Computed values

| Crystal | Symmetry | System | Theory | Remark | Result |
|---|---|---|---|---|---|
| MgZn7Se8 | F-43m | Se on Zn's site, site 4b at 0.5 0.5 0.5 | HSE06 | - | ZPL of the conduction-band-to-defect transition (initial charge state +1) 1.86 eV; relaxation energy E_rel (electron capture, initial charge +1) 0.49 eV; average phonon energy for electron capture in charge state +1 23 meV; lower limit of the Huang-Rhys parameter for electron capture at q = +1 21.7; classical electron capture barrier ΔEb (initial charge +1) 0.96 eV; peak photon energy emitted if electron capture by the +1 charge state is radiative 1.37 eV |
| Y2IrO6 | P21/c, No. 14 | (1 0 -2)-oriented surface, top layer O, then O and Y | r²SCAN | - | on-site magnetic moment μ of the outermost Ir atoms 1.04 Bohr magnetons |
| Zn0.375Mg0.625SiN2 | Pna21, No. 33 | substitutionally disordered alloy | HSE06 | - | calculated band gap including spin-orbit coupling 5.19 eV; calculated direct gap Eg^dir 5.67 eV; calculated bowing parameter b of the energy gap 0.36 eV |
| HfO2 | - | Cu migration by the interstitial mechanism, monoclinic, charge +1 | r²SCAN | this method missed its lab check | migration energy within the (1 0 0) plane 1.86 eV |